First-principles data

Compound  Symmetry  Functional  Remark  Result
tetragonal CuZn2F6  P4_2/mnm  HSE06  -  largest sphere-integrated Cu moment magnitude 0.84 Bohr magnetons
triclinic Co15O28  P-1  HSE06  -  largest sphere-integrated Co moment magnitude 2.59 Bohr magnetons
Ba4FeNbO8  P21/c  HSE06  -  largest sphere-integrated Fe moment magnitude 3.73 Bohr magnetons; largest sphere-integrated O moment magnitude 0.21 Bohr magnetons
BaMn2V2O8  R-3  HSE06  -  largest sphere-integrated Mn moment magnitude 4.18 Bohr magnetons
monoclinic Sr2(O2)Br3  C2/m  HSE06  -  largest sphere-integrated O moment magnitude 0.32 Bohr magnetons
tetragonal copper nitroprusside (CuFe(NO)(CN)5)  -  HSE06  -  largest sphere-integrated Cu moment magnitude 0.79 Bohr magnetons
CdI2-type VCl2  -  HSE06  -  largest sphere-integrated V moment magnitude 2.48 Bohr magnetons
monoclinic Ca2MnIrO6  C2/m  HSE06  -  largest sphere-integrated Mn moment magnitude 2.88 Bohr magnetons; largest sphere-integrated Ir moment magnitude 0.55 Bohr magnetons; largest sphere-integrated O moment magnitude 0.10 Bohr magnetons
triclinic C20H22Cl2CuN2O2  P-1  HSE06  -  largest sphere-integrated Cu moment magnitude 0.70 Bohr magnetons
tetragonal Ni6SiS2  I4mm  HSE06  -  largest sphere-integrated Ni moment magnitude 0.92 Bohr magnetons
La4CoO8  Cmmm  HSE06  -  largest sphere-integrated Co moment magnitude 0.93 Bohr magnetons
KHgRuBr6  P312  HSE06  -  largest sphere-integrated Ru moment magnitude 0.80 Bohr magnetons
triclinic SrCaCoO4  P-1  HSE06  -  largest sphere-integrated Co moment magnitude 3.02 Bohr magnetons; largest sphere-integrated O moment magnitude 0.44 Bohr magnetons
KNa2RuCl6  R3  HSE06  -  largest sphere-integrated Ru moment magnitude 0.77 Bohr magnetons
cubic Sr2FeOsO6  Fm-3m  HSE06  -  largest sphere-integrated Fe moment magnitude 4.01 Bohr magnetons; largest sphere-integrated Os moment magnitude 1.34 Bohr magnetons; largest sphere-integrated O moment magnitude 0.19 Bohr magnetons
NaFe2Cl6  C2  HSE06  -  largest sphere-integrated Fe moment magnitude 3.92 Bohr magnetons; largest sphere-integrated Cl moment magnitude 0.17 Bohr magnetons
K2AgPa2Se6  C2/c  HSE06  -  largest sphere-integrated Pa moment magnitude 0.92 Bohr magnetons
orthorhombic KU3O9  Cmmm  HSE06  -  largest sphere-integrated U moment magnitude 0.88 Bohr magnetons
monoclinic CsMoF5  C2/c  HSE06  -  largest sphere-integrated Mo moment magnitude 1.07 Bohr magnetons
monoclinic Nd2CuGe2O8  Cm  HSE06  4f moments left out  largest sphere-integrated Cu moment magnitude 0.72 Bohr magnetons
triclinic Mg2FeV3O11  P-1  HSE06  -  largest sphere-integrated Fe moment magnitude 4.03 Bohr magnetons
rhombohedral La2NiCoO6  R-3  HSE06  -  largest sphere-integrated Ni moment magnitude 1.59 Bohr magnetons; largest sphere-integrated Co moment magnitude 1.35 Bohr magnetons
MnThBr6  P-31m  HSE06  -  largest sphere-integrated Mn moment magnitude 4.56 Bohr magnetons
trigonal MnSnF6  P312  HSE06  -  largest sphere-integrated Mn moment magnitude 4.30 Bohr magnetons